Calculated properties

silicon dangling bond with three oxygen neighbors close to the interface of nitrided SiO₂ with Si(110), 6.1 Å into the amorphous SiO2 from interface 1 by HSE (remark: one site in one model; this method missed its lab check) => thermodynamic transition level ε(+1/0) relative to the Si valence band maximum 0.36 eV, trap level depth E_c − E_t for the +1/0 transition, relative to E_c of silicon 0.76 eV, (+1/0) charge transition level above the VBM of amorphous SiO₂ 3.93 eV, energy from the +1/0 transition level up to the amorphous SiO₂ CBM 3.54 eV
Si dangling bond (backed by two Si and one O) with P in place of the Si near the interface of HfO2/SiO2 on Si(001), 0.6 Å into the Si from interface 1, the upper (001) face of Si against SiO2 by HSE (remark: one site in one model; one charge is only metastable; this method missed its lab check) => thermodynamic transition level ε(+1/0) relative to the Si valence band maximum -0.35 eV